First-principles data

## (10-10) wurtzite MgSe surface (#186), d<sub>slab</sub> = 7.3 Å
DFT (PBEsol) results
average nearest-neighbor distance: 2.497 Å
distance between the top and bottom atomic planes of the slab: 5.370 Å
shortest interatomic distance: 2.460 Å

## (110) ordered Mg<sub>0.5</sub>Zn<sub>0.5</sub>O surface (#123), d<sub>slab</sub> = 10.7 Å
DFT (PBE) results
average nearest-neighbor distance: 2.136 Å
distance between the top and bottom atomic planes of the slab: 8.727 Å
shortest interatomic distance: 2.106 Å